Calculations on CsCl-type ZrRu with linear response in PBEsol yield a λep of 0.17. Calculations on B1 Ba4 H2 N3 (R-3m, No. 166) with HSE yield a cell volume per atom of 23.0 Å³ per atom. With r2SCAN, of the electrons alone, at long wavelengths, we obtain for MoO3·H2O (P-1, No. 2) a birefringence of 0.272 and a RI of 1.869. Calculations on chalcopyrite ZnGeP2 (I-42d) with r2SCAN+rVV10 yield a ρ of 4.21 g/cm^3, an energy relative to competing phases of -46 meV/atom and a cohesive energy Ec of 3.49 eV per atom. Experimentally, it has a density of 4.17 g/cm³ (chalcopyrite). Calculations on Ag1 Bi1 S4 Sr2 (Cmmm, No. 65) with r2SCAN, of the electrons alone yield a RI of 2.853 and a birefringence of 0.229. Calculations on ScTc3C (Pm-3m) with GGA-PBEsol yield a formation energy from the elements of -0.09 eV per atom. Calculations on HfAl2B6 (P6/mmm) with GGA-PBEsol yield a ρ of 6.16 g/cm^3 and a DOS(EF) of 0.20 per eV per atom. Calculations on Ga1 Nb1 O6 Sr2 (I4/m, No. 87) with r2SCANh yield a formation energy from the elements of -2.99 eV per atom. Calculations on Li1 Mg1 Tl2 (Fm-3m, No. 225) (wavelength: 250, thickness: 10) with PBEsol, from the optical spectrum yield a plasma frequency of the Drude term of 9.15 eV. Calculations on baddeleyite-type TiO2 (P2_1/c, No. 14) with r²SCAN yield a ρ of 4.57 g/cm^3, an energy relative to competing phases of 41 meV/atom and a cohesive energy Ec of 6.74 eV per atom. Experimentally, it has a density of 4.72 g/cm³ (akaogiite). Experimentally, TiO2 (phase not stated) has a cohesive energy of 458 kcal/mol (experimental atomization energy). With optB86b-vdW, we obtain for β-SnS a magnetic moment of 0.00 μB/atom. With Boltzmann equation in PET-MAD, on a structure that the potential relaxed and DFT didn't, we obtain for geikielite (MgTiO3) (R-3) (temperature: 600) an average κL at 600 K (MLIP, BTE) of 6.13 W/(m K), a κph at 600 K along the most thermally conductive direction, from the BTE using a machine learning potential (MLP) of 6.34 W/(m K), a smallest eigenvalue of κ_lat (ML potential, phonon BTE, T = 600 K) of 5.71 W/(m K), a max-to-min anisotropy ratio of the phonon thermal conductivity at 600 K from BTE calculations with a machine-learned force field of 1.11, a κL,avg (600 K, isotopically pure, BTE, MLIP) of 6.16 W/(m K) and an average phonon broadening relative to mode frequency at 600 K from the BTE with a machine-learning force field of 4.1 %.